Calculated properties

[r²SCAN+rVV10] hexagonal Ti₂GaC(0001)/hexagonal BeO(0001)A junction: shortest nearest-neighbour distance across the interface = 2.04 angstrom, interfacial dipole shift = 0.135 eV
[r²SCAN+rVV10] tetragonal ZnGa₂Se₄(100)/tetragonal Cu₂ZnSnS₄(100) junction: shortest nearest-neighbour distance across the interface = 2.30 angstrom
[r²SCAN+rVV10] tetragonal NbTe₄(100)/hexagonal Pd₂Si(101̄0) junction: shortest nearest-neighbour distance across the interface = 2.54 angstrom, Φ(NbTe₄) − Φ(Pd₂Si) = 0.203 eV
[r²SCAN+rVV10] cubic C(110)/hexagonal GaS(0001) junction: shortest nearest-neighbour distance across the interface = 3.34 angstrom